two-atom system of uncharged Y and Os in free space, pair energy minus the sum of the isolated-atom energies, lowest state found | scalar-relativistic ωB97M-V (remark: not checked against measurements; lacks spin-orbit coupling, which matters here) | E_int at R = 1.8 Å 0.002 eV | E_int at R = 2 Å -2.284 eV
hexagonal TaN in P-6m2, No. 187, free-standing 0.76 nm thick (10-10) film, 6-atomic-layer slab, asymmetrically terminated, topmost layer Ta | RPBE on rescaled r²SCAN geometries (remark: this method missed its lab check on elements' work functions) | mean work function φ (upper and lower surfaces) 5.12 eV
GaAs in F-43m, No. 216, ordered alloy with S on 1 of 8 As sites, neutral Ga8As7S supercell, space group F-43m, uniaxial tension along [111], all other stress components relaxed | r2SCAN meta-GGA | volume change at 1% tensile strain 0.5 % | volume change at 2.5% tensile strain 1.3 % | volume change at 5% tensile strain 2.7 % | volume change at 7.5% tensile strain 4.4 % | volume change at 10% tensile strain 6.2 % | volume change at 11.2% tensile strain 7.1 %
bixbyite In2O3, Fe_In, charge +1, spin 2, on the In site with 6 O at a mean 2.19 Å, about C2 symmetry, nucleus: O with 1 Fe at 1.87 Å and 3 In at 2.29 to 2.39 Å, 1.87 Å from the atom with the most spin, mean of 2 alike | HSE06 hybrid DFT | smallest-magnitude principal value of the ¹⁷O hyperfine tensor 4.92 MHz | ¹⁷O principal hyperfine coupling constant (middle by magnitude) -8.57 MHz | ¹⁷O A-tensor eigenvalue of largest magnitude -13.4 MHz | core spin-polarisation contribution to A_iso(¹⁷O) -0.96 MHz
free-standing (100) slab of polar orthorhombic (Pca21) Hf0.5Zr0.5O2 with 2 cation layers, c-axis bulk polarization, alternating hafnium and zirconium planes, uncovered surfaces, face polarity assigned as cut | r²SCAN on r²SCAN+rVV10 geometries (remark: not checked against measurements; the film left that phase as it relaxed, and what it became depends on the search) | surface excess energy per unit area relative to the parent crystal, averaged over both sides 1.393 J/m^2 | E_rel (reference: bulk monoclinic P21/c) 1163.3 meV per cation | vacuum level offset ΔE_vac (positive polar face minus negative polar face) 0.00 eV
one N atom replacing one O atom in amorphous In-Ga oxide (In:Ga atomic ratio 3:1), former O site (4 × In, originally 2.13, 2.21, 2.31, 2.64 Å), EF at CB edge, vs. 1/2 N2 and 1/2 O2 | HSE06 hybrid DFT (remark: a learned potential made the glass; not checked against measurements, and a related check on crystals missed; a single hole may be bound too weakly; one site in one model) | formation energy at charge 0 4.60 eV
monoclinic ZrO2 in P2_1/c, No. 14, H_i–Mg_Zr, charge -1, atom: Mg with 7 O at 2.07 to 2.54 Å and 1 H at 2.11 Å, part of the defect | r²SCAN ΔSCF (remark: such values missed their lab check, which had only other elements; the frozen core may make Mg's shifts 10 to 20% too large) | Mg 2p XPS chemical shift vs. Mg on the Zr site (q = -2) 0.29 eV | initial-state term of ΔEB(Mg 2p) (reference: Mg on the Zr site, defect charge -2) 0.32 eV | final-state relaxation contribution to the Mg 2p BE shift (reference: Mg on the Zr sublattice at charge -2) -0.03 eV
c-CCCH(O)CHCHCH/Ru(10-15) | r²SCAN+rVV10//rev-vdW-DF2 (remark: the same calculation in rev-vdW-DF2 missed its lab check) | formation energy taking H2O(g), CH4(g) and H2(g) as reference states 5.92 eV